Calculated properties

| compound | case | functional | remark | stable charge with the Fermi level at the VBM of monolayer MoS2 [e] | stable charge with the Fermi level at the CBM of monolayer MoS2 [e] |
|---|---|---|---|---|---|
| Cl on S's site near the interface of amorphous HfO2 on monolayer MoS2 | 1.3 Å into the monolayer MoS2 from interface 1 | HSE06+D3(BJ) | one site in one model; shallow levels aren't counted; includes a wider rearrangement of the stack; a broken-symmetry spin state; its depth differs with its charge | 1 | -3 |
| S vacancy in the near-interface region of amorphous SiO2 on a single MoS2 layer | depth 1.5 Å in the MoS2 monolayer from interface 2, 3 Mo neighbours | r2SCAN+rVV10 | one site in one model; shallow levels aren't counted; a nearby site is lower; the defect moves or rebonds away from this site; a broken-symmetry spin state | 0.00 | -1 |